DFT results

MoCl5/Ni(111), clean surface, coverage 1.20 per nm², intact by r2SCAN+rVV10 → shortest bond from adsorbate Mo to surface Ni 2.38 Å, shortest bond from adsorbate Cl to surface Ni 2.27 Å, largest change in Mo-Cl bond length on adsorption 0.335 Å